MoOCl4 on Si-terminated Mo3Si(110) with 5.9 preadsorbed CH3 per nm², in-plane cell area 1.35 nm² by rev-vdW-DF2 (remark: the layer rearranges into a higher form than its reference, and a lower one may exist) → d_min(Mo–Si), adsorbate Mo to surface Si 2.46 Å, nearest-neighbor distance from adsorbate Mo to surface Mo 3.33 Å, d_min(Cl–Mo), adsorbate Cl to surface Mo 2.41 Å, longest intra-adsorbate Mo-Cl bond length 2.67 Å, Mo–O bond length in the adsorbate 1.68 Å